* surface reaction CH₃NC(CH₃)(O)NCH₃(ads) → Me-amd(ads) + O(ads) on Ru(101̄1), Me-amd: N,N'-dimethylacetamidinate: r2SCAN+rVV10//rev-vdW-DF2 (remark: not checked against measurements) reaction energy with each species adsorbed separately -1.23 eV
* SiBr* + * → Br* + Si* on Mo(110), with * a surface site: r2SCAN+rVV10//rev-vdW-DF2 (remark: not checked against measurements) reaction energy with each species adsorbed separately -1.09 eV